Compound & Symmetry & Method & Result \\
\hline
triclinic GaTi3O8 & P-1 & r²SCAN+U & G 85 GPa; Young's modulus 224 GPa \\
(311) orthorhombic SrAl2Te4 surface & Fddd & r²SCAN+rVV10 & surface energy σ 0.48 J/m² \\
tetragonal ScGeCl & P4/nmm & r²SCAN+rVV10 & G 44 GPa; Young's modulus 108 GPa \\
(20-21) hexagonal AlTa2N3 surface & P6_3/mmc & r²SCAN & surface energy σ 2.73 J/m² \\